First-principles data

| Crystal | Symmetry | Case | Theory | Remark | Result |
|---|---|---|---|---|---|
| NbGe2Sb | P3m1 | - | rev-vdW-DF2 | - | near-Fermi-level density of states (DOS, window half-width ≈ 0.4 eV) 0.571 states/eV per atom |
| Zr2TiN3 | C2/m | C2/m order with 44% unlike pairs | BLYP | - | near-Fermi-level density of states (DOS, window half-width ≈ 0.4 eV) 0.389 states/eV per atom |
| Fe2CoPd | P4mm | - | PBE | - | near-Fermi-level density of states (DOS, window half-width ≈ 0.4 eV) 0.765 states/eV per atom; DOS spin polarization near E_F -57.91 %; maximum local spin moment 2.957 Bohr magnetons |
| HfMo2N3 | P6_3/mmc | - | r2SCAN+rVV10 | - | near-Fermi-level density of states (DOS, window half-width ≈ 0.4 eV) 0.328 states/eV per atom |
| In5GaSb6 | C2/m | at 1 GPa | rSCAN | doubtful | near-Fermi-level density of states (DOS, window half-width ≈ 0.4 eV) 0.506 states/eV per atom |
| Sb (antimony) | R-3m | started as P21/m | r2SCAN+SOC | doubtful | near-Fermi-level density of states (DOS, window half-width ≈ 0.4 eV) 0.407 states/eV per atom |
| Ti2ReMoS8 | P3m1 | - | PBEsol | doubtful | near-Fermi-level density of states (DOS, window half-width ≈ 0.4 eV) 0.350 states/eV per atom |
| FeZnSSe | Cm | +1.6% biaxial strain in the (001) plane | PBE | doubtful | near-Fermi-level density of states (DOS, window half-width ≈ 0.4 eV) 0.689 states/eV per atom |
| NbW3Se8 | Pmm2 | - | GFN1-xTB (tight binding) | - | near-Fermi-level density of states (DOS, window half-width ≈ 0.4 eV) 0.303 states/eV per atom |
| Fe14CoNi | Cmmm | +1% biaxial strain in the (001) plane | PBE | - | near-Fermi-level density of states (DOS, window half-width ≈ 0.4 eV) 0.804 states/eV per atom; DOS spin polarization near E_F -2.53 %; maximum local spin moment 2.560 Bohr magnetons |
| PdNi2 | Immm | no spin | PBE | doubtful | near-Fermi-level density of states (DOS, window half-width ≈ 0.4 eV) 2.068 states/eV per atom |
| Pd2Ni5 | R-3m | no spin | PBEsol | doubtful: the average over energy may be far from the value at the Fermi level itself, and can even change the other way | near-Fermi-level density of states (DOS, window half-width ≈ 0.4 eV) 2.039 states/eV per atom |